Compound, System, Theory, Remark, Energy of the uncleaved crystal above the bulk monoclinic phase (space group P21/c) [meV per cation]
a free-standing (100) film of 6 cation layers cut from polar orthorhombic (Pca21) HfO2, "polar axis c, in-plane lattice relaxed, with areas as cut, bare", LDA on r2SCAN+rVV10 geometries, not checked against measurements, 48.6
"substrate-free Hf₀.₅Zr₀.₅O₂ film with a thickness of 5 cation layers, cut parallel to the (001) plane of the polar Pca21 crystal", "adsorbate-free, polar axis c, Hf and Zr ordered in alternate layers, +/− faces defined by the as-cleaved polarization", one-shot HSE06 on r2SCAN+rVV10 orbitals and geometries, not checked against measurements, 66.7
freestanding (001)-oriented tetragonal ZrO₂ (P42/nmc) thin film with a thickness of 6 cation layers, "indexed with a = 3.6 Å, b = 3.6 Å, c = 5.2 Å, coverage of 1 HCl per 26 Å² on each surface", LDA on r2SCAN+rVV10 geometries, not checked against measurements, 54.7